Computed values

With RPBE ΔSCF on r2SCAN+rVV10 geometries, we obtain for a surface Cu atom (bonded to 8 Cu, and to Br of the adsorbate; level with the adsorbate-free surface's top heavy atom; one of 4 alike) beside reacted HBr (split into Br (on Cu) and H (on Cu)) on bare Cu(100) (coverage 0.99 per nm²) (remark: other products may be lower) a Cu 2p3/2 BE (vs. E<sub>F</sub>, one-point calibration to experiment) of 932.54 eV and a Cu 2p3/2 relative binding energy (substrate line set to zero) of -0.27 eV.